Calculated properties

Q: What does r2SCAN give for Cs₄Pb₂Cl₄IBr₃ (space group Amm2)?
A: The reflectance at 589 nm is 10.26 %, the refractive index at 589 nm is 1.942, the extinction coefficient at 589 nm is 0.000 and the onset of strong absorption (10 per μm) is 3.914 eV.

Task: estimate the PBEsol result for iron cobalt manganese boride (Fe₄Co₃MnB₄) (space group Amm2).
Answer: reflectance at 589 nm 56.01 %, refractive index at 589 nm 3.321, extinction coefficient at 589 nm 3.395, refractive index at 193 nm 1.515 and extinction coefficient at 193 nm 2.053

Task: estimate the PBEsol result for the Sc-Pd-Li compound ScPd₂Li (space group Fm3̄m) (on the lattice of ScPd2Pb).
Answer: reflectance at 589 nm 47.93 %, refractive index at 589 nm 2.308, extinction coefficient at 589 nm 2.606, refractive index at 193 nm 0.576 and extinction coefficient at 193 nm 1.628

Task: estimate the r2SCAN result for In3Ga3AsSb5 (space group Pmm2).
Answer: reflectance at 589 nm 74.45 %, extinction coefficient at 589 nm 5.308 and extinction coefficient at 193 nm 2.240

Q: What does r2SCAN give for SrMgSn2Se4 (space group Cmmm) (-1.5% biaxial strain in the (100) plane)?
A: The reflectance at 589 nm is 48.15 %, the refractive index at 589 nm is 3.809, the extinction coefficient at 589 nm is 2.501, the refractive index at 193 nm is 1.585 and the extinction coefficient at 193 nm is 1.884.

Q: What does G0W0+BSE give for Sr2ZrSnO6 (space group P4/mmm)?
A: The reflectance at 589 nm is 11.05 % and the refractive index at 589 nm is 1.996.

Task: estimate the PBEsol result for In3Sn (space group P63/mmc).
Answer: reflectance at 589 nm 91.89 %, refractive index at 589 nm 0.905, extinction coefficient at 589 nm 6.402, refractive index at 193 nm 0.147 and extinction coefficient at 193 nm 1.889

Q: What does r2SCAN give for beta-HgS (+1.2% uniaxial strain along [110])?
A: The reflectance at 589 nm is 26.20 %, the refractive index at 589 nm is 2.924, the extinction coefficient at 589 nm is 0.672, the refractive index at 193 nm is 1.805 and the extinction coefficient at 193 nm is 1.427.
As measured, unstrained HgS (F-43m) has a refractive index of 3.37 (at 589 nm, cation coordination 4, mean if anisotropic).

Task: estimate the rev-vdW-DF2 result for 2H-WTe₂ (-0.75% uniaxial strain along [11-20]).
Answer: reflectance at 589 nm 47.08 %, refractive index at 589 nm 4.764, extinction coefficient at 589 nm 1.668, refractive index at 193 nm 1.639 and extinction coefficient at 193 nm 2.056

Task: estimate the rev-vdW-DF2 result for 1T-TiSe2 (space group P-3m1) (-0.75% uniaxial strain along [1-100]).
Answer: reflectance at 589 nm 29.59 %, refractive index at 589 nm 2.350, extinction coefficient at 589 nm 1.458, refractive index at 193 nm 0.996 and extinction coefficient at 193 nm 1.518
Experimentally, unstrained TiSe2 (P-3m1) has a refractive index of 5.92.

Q: What does PBEsol+D3 give for InAlPAs (space group I4₁md)?
A: The reflectance at 589 nm is 50.65 %, the refractive index at 589 nm is 4.897, the extinction coefficient at 589 nm is 2.217, the refractive index at 193 nm is 1.031 and the extinction coefficient at 193 nm is 2.663.

Task: estimate the PBEsol result for Ni3CuAl4 (space group Pmmm) (on the lattice of Pt3CuAl4).
Answer: reflectance at 589 nm 56.74 %, refractive index at 589 nm 2.448, extinction coefficient at 589 nm 3.279, refractive index at 193 nm 1.005 and extinction coefficient at 193 nm 2.296

Q: What does PBEsol give for the Hf-In compound Hf₃In₂ (space group R3̄m) (at 1 GPa)?
A: The reflectance at 589 nm is 51.12 %, the refractive index at 589 nm is 3.474, the extinction coefficient at 589 nm is 2.901, the refractive index at 193 nm is 1.309 and the extinction coefficient at 193 nm is 2.259.

Q: What does PBEsol give for the La-Cu-Au compound La₂Cu₂Au₃ (space group C2/m) (at 2 GPa)?
A: The reflectance at 589 nm is 54.98 %, the refractive index at 589 nm is 2.561, the extinction coefficient at 589 nm is 3.174, the refractive index at 193 nm is 1.393 and the extinction coefficient at 193 nm is 1.991.

Q: What does HSE06 give for Ca3In2O6 (space group I4/mmm) (on the lattice of Sr3In2O6)?
A: The reflectance at 589 nm is 9.462 %, the refractive index at 589 nm is 1.889, the extinction coefficient at 589 nm is 0.000, the refractive index at 193 nm is 2.222 and the extinction coefficient at 193 nm is 0.480.

Task: estimate the TM result for the Sr-Co-Cd-Ga compound SrCoCdGa₂ (space group P4/mmm).
Answer: reflectance at 589 nm 52.84 %, refractive index at 589 nm 4.076, extinction coefficient at 589 nm 2.968, refractive index at 193 nm 0.876 and extinction coefficient at 193 nm 1.951

Task: estimate the vdW-DF-cx result for rock salt SnTe (+0.5% uniaxial strain along [111]).
Answer: reflectance at 589 nm 72.65 %, refractive index at 589 nm 3.290, extinction coefficient at 589 nm 5.451, refractive index at 193 nm 1.505 and extinction coefficient at 193 nm 2.073
As measured, unstrained SnTe (Fm-3m) has a refractive index of 6.5.

Task: estimate the r2SCAN result for Co (space group Pm3̄n).
Answer: reflectance at 589 nm 59.51 %, refractive index at 589 nm 2.296, extinction coefficient at 589 nm 3.438, refractive index at 193 nm 1.290 and extinction coefficient at 193 nm 1.405
Experiment gives Co (P63/mmc) a refractive index of 2.12 (at 589 nm, reflected light polarization).

Task: estimate the PBEsol result for iridium boride (IrB₂) (space group Pmmn) (at 10 GPa).
Answer: reflectance at 589 nm 54.31 %, refractive index at 589 nm 2.215, extinction coefficient at 589 nm 3.009, refractive index at 193 nm 2.383 and extinction coefficient at 193 nm 1.766

Task: estimate the PBEsol result for Hf6Ga2B (space group P4/mmm).
Answer: reflectance at 589 nm 50.21 %, refractive index at 589 nm 3.895, extinction coefficient at 589 nm 2.707, refractive index at 193 nm 1.339 and extinction coefficient at 193 nm 2.176

Task: estimate the r2SCAN result for the Zr-Nb-Al compound ZrNb₂Al₄ (space group I4/mmm).
Answer: reflectance at 589 nm 50.46 %, refractive index at 589 nm 3.439, extinction coefficient at 589 nm 2.840, refractive index at 193 nm 1.863 and extinction coefficient at 193 nm 2.505

Q: What does PBEsol give for Ag2CdSnTe4 (space group I-42m) (+2% uniaxial strain along [001], other dimensions held)?
A: The reflectance at 589 nm is 31.16 %, the refractive index at 589 nm is 3.276, the extinction coefficient at 589 nm is 0.866, the refractive index at 193 nm is 1.200 and the extinction coefficient at 193 nm is 1.985.

Task: estimate the PBEsol result for the Mn-Co compound Mn₅Co (space group P6̄2m) (+4.5% shear strain between [0001] and [11-20]).
Answer: reflectance at 589 nm 72.91 % and refractive index at 589 nm 4.830

Q: What does LDA give for Hf₂TiSe₃Te₃ (space group P3m1) (remark: doubtful)?
A: The reflectance at 589 nm is 43.18 % and the extinction coefficient at 589 nm is 2.238.